First-principles data

When HfS<sub>3</sub>Se<sub>3</sub>TiZr (space group R3, no. 146) is calculated with HSE06+D3, the E<sub>mix</sub> (ref. Hf<sub>2</sub>ZrS<sub>3</sub>Se<sub>3</sub> and Ti<sub>2</sub>ZrS<sub>3</sub>Se<sub>3</sub>, both R3) is 6.992 meV per atom.